Computed values

La3PtO7 in Cmcm was studied in r2SCAN, where its density of states at the Fermi level with spin-orbit coupling equals 0.52 per eV per atom and its cohesion energy calculated with SO coupling equals 6.09 eV/atom.

B2 Ba2 Pb1 S6 in C2/m, #12 was studied in r²SCAN+rVV10, where its B-site V_zz equals 2.37 ×10²¹ V/m², its quadrupole asymmetry parameter for boron equals 0.06, its unsigned quadrupole coupling constant (QCC) of B equals 2.33 MHz and its frequency of the uppermost B NQR line equals 1.16 MHz.

Au2 Rh1 Sr8 in C2/m, #12 was studied in r2SCAN, where its elastic stiffness constant C46 equals 4.0 GPa.

Within r²SCAN+rVV10, Ba2 Bi3 O2 Sr5 in I4/mmm, #139 is found to have a total spin magnetic moment with spin-orbit coupling of 0.74 μB per formula unit.